DFT results

| Crystal | Space group | Method | Remark | Result |
|---|---|---|---|---|
| BaW₁₆O₄₂(P₂O₇)₂ | C2/m | r2SCAN+U | - | bare Drude plasma energy 2.41 eV; minimum Drude plasma frequency over polarization directions 0.10 eV; energy of the lowest-lying plasmon 1.46 eV; width of the transparent window on the high-energy side of the plasmon 2.13 eV; solar absorptance α_s (opaque) 61 %; T_vis of a 10 nm film 98 % |
| MgZrPtGa | F-43m | r2SCAN | metallic, and in good metals electrons carry most of the heat | bulk-to-shear modulus ratio 3.84; longitudinal sound velocity v_L 4.36 km s⁻¹; transverse sound velocity 1.92 km s⁻¹; Debye sound velocity v_D 2.16 km s⁻¹; θ_Debye 248 K; minimum phonon thermal conductivity 0.67 W/m-K |